First-principles data

## zinc-blende GaAs in F-43m, Ga on As's site next to Te on As's site, charge 0, spin 1/2, about Cs symmetry, nucleus: As with 4 Ga at 2.46 to 2.47 Å, 3.99 Å from the atom with the most spin
PBEsol on HSE06 geometries results
remark: the isotropic part lacks core polarization; in a test radical the isotropic part was over 25% off the all-electron value
A_iso(⁷⁵As): 43.9 MHz
⁷⁵As dipolar hyperfine coupling A_dip (A∥ = A_iso + 2A_dip): 21.5 MHz